Computed values

[r2SCAN meta-GGA] Ca₂ZnSi (Fm3̄m) (remark: without LO-TO splitting): highest phonon wavenumber at q = 0 (without LO–TO splitting) = 213 cm^-1